Simulation summary

| crystal | system | functional | remark | defect correlation energy U_eff [eV] |
|---|---|---|---|---|
| interstitial O in a-InGaZnO4 cooled at a rate of 3 K ps⁻¹ | at a site where it rests at charge 0 as a peroxide ion, with O bonded to Ga at 1.89 Å, Zn at 2.01 Å, Ga at 2.27 Å, and O bonded to Ga at 1.96 Å, Zn at 2.26 Å | DD-PBE0 | a learned potential made the glass; not checked against measurements, and a related check on crystals missed; a single hole may be bound too weakly; one site in one model | 0.10 |